PBE predicts that CuAl2-type FeGe₂ has a lattice parameter a of 5.915 Å and a c-axis lattice parameter of 4.941 Å. As measured, it has a = 5.899 Å (CuAl2 type).
vdW-DF2 gives In(OH)3 (R-3) a lattice parameter a of 11.668 Å and a c-axis lattice parameter of 7.054 Å.